Computed values

V_Te in wurtzite magnesium telluride was studied in r²SCAN+rVV10 with HSE06 band edges (remark: further charges may be stable), where its (2+/0) transition level above the valence band equals 1.68 eV, its (2+/0) transition level below the conduction band equals 1.69 eV, its (0/-) acceptor level above the valence band equals 2.83 eV and its (0/-) acceptor level below the conduction band equals 0.54 eV. N on O's site in Ba3P6O6N8 in P-3 was studied in DD-RSH-CAM, where its (+/0) donor level above the valence band equals 0.89 eV, its (+/0) donor level below the conduction band equals 6.54 eV, its (0/-) acceptor level above the valence band equals 2.35 eV and its (0/-) acceptor level below the conduction band equals 5.08 eV. Ni_Cu in Cu2Se3Si in Cc (site 4a at 0.01 0.25 0.5) was studied in HSE06, where its (+/0) donor level above the valence band equals 0.19 eV and its (+/0) donor level below the conduction band equals 1.21 eV. O on Cl's site in RbCdCl3 in Pnma (site 4c at 0.47 0.25 0.1) was studied in r²SCAN+rVV10 with HSE06 band edges, where its (+/0) donor level above the valence band equals 1.14 eV, its (+/0) donor level below the conduction band equals 3.98 eV, its (0/-) acceptor level above the valence band equals 2.14 eV and its (0/-) acceptor level below the conduction band equals 2.98 eV. P_Si in Ba4MgN6Si2 in Fddd was studied in HSE06, where its (+/0) donor level above the valence band equals 2.53 eV and its (+/0) donor level below the conduction band equals 0.02 eV. Interstitial H in Bi2CuSbO6 in P21/c was studied in r²SCAN with HSE06 band edges, where its (+/-) transition level above the valence band equals 2.11 eV and its (+/-) transition level below the conduction band equals 0.76 eV. Within HSE06, V_O in ε-bismuth sesquioxide (site 4c at 0.25 0.25 0.49) is found to have a (2+/0) transition level above the valence band of 2.55 eV, a (2+/0) transition level below the conduction band of 0.72 eV, a (0/2-) transition level above the valence band of 3.22 eV and a (0/2-) transition level below the conduction band of 0.05 eV. As on S's site in Na3AsS3 in P213 was studied in HSE06, where its (0/-) acceptor level above the valence band equals 1.61 eV and its (0/-) acceptor level below the conduction band equals 1.82 eV. Cl_S in AgS2Sc in P-3m1 was studied in HSE06 (remark: further charges may be stable), where its (+/0) donor level above the valence band equals 1.92 eV and its (+/0) donor level below the conduction band equals 0.01 eV. Within HSE06, V_Si in Mg3N4SiSr in I41/a is found to have a (2-/3-) triple acceptor level above the valence band of 2.06 eV, a (2-/3-) triple acceptor level below the conduction band of 1.70 eV, a (3-/4-) transition level above the valence band of 2.39 eV and a (3-/4-) transition level below the conduction band of 1.37 eV. Se_i in AgIn5Se8 in P-42m was studied in DD-RSH-CAM (remark: further charges may be stable), where its (2+/0) transition level above the valence band equals 0.58 eV and its (2+/0) transition level below the conduction band equals 0.93 eV. Within DD-RSH-CAM, interstitial H in Ca3Al2O6 in I4/mmm is found to have a (+/-) transition level above the valence band of 2.97 eV and a (+/-) transition level below the conduction band of 2.91 eV. Within HSE06, V_Ir in IrO6Y3 in R-3 (site 3a at 0 0 0) is found to have a (2-/3-) triple acceptor level above the valence band of 1.06 eV and a (2-/3-) triple acceptor level below the conduction band of 2.79 eV. S_O in rock-salt magnesium monoxide was studied in r²SCAN with HSE06 band edges (remark: further charges may be stable), where its (+/0) donor level above the valence band equals 1.17 eV and its (+/0) donor level below the conduction band equals 5.38 eV. V_S in sarabauite CaO10S6Sb10 (site 8f at 0.2 0.48 0.97) was studied in HSE06 (remark: further charges may be stable; The perfect crystal gains by a distortion that a defect or a carrier set off in another calculation, so it is probably unstable at 0 K, and these numbers are for the undistorted form), where its (2+/0) transition level above the valence band equals 1.19 eV and its (2+/0) transition level below the conduction band equals 1.32 eV. La_W in β-La2O6W in P212121 (site 4a at 0.04 0.38 0.13) was studied in r²SCAN with HSE06 band edges (remark: further charges may be stable), where its (-/3-) transition level above the valence band equals 1.79 eV and its (-/3-) transition level below the conduction band equals 2.95 eV.